Within r2SCAN, Cs3TlS2O8 (space group Pmn21) is found to have an energy of formation of -1.87 eV/atom.
Within HSE06, CaV4S8 (space group Cm) is found to have a calculated band gap of 0.89 eV.